Calculated properties

[PBE] RuCo2IrSi8 (Pmmm, no. 47) (remark: doubtful: it includes the strain energy of another functional's geometry): formation energy = -0.3 eV per atom